Simulation summary

Crystal  Symmetry  Functional  Mean distance between the tungsten site and the 3 closest atoms [angstrom]
CaWO₃  P2₁/c  DFT (PBEsol)  1.903